Simulation summary

Crystal; Case; Functional; Remark; ¹⁷O quadrupole coupling constant (C_Q) [MHz]; Quadrupolar asymmetry
a-InGaZnO₄ (cooling rate 270 K/ps); "O atom (bonded to 1 In, 2 Ga and 1 Zn; 3.75 Å from the defect) at an O vacancy holding two H (charge 0; as two H on metals; the missing O was bonded to 2 In and 2 Ga; nearest metals Ga at 1.8 Å, In at 2.1 Å, Ga at 2.4 Å, In at 2.5 Å and In at 3.6 Å)"; r2SCAN meta-GGA; "such values missed their lab check; a learned potential made the glass"; -2.69; 0.49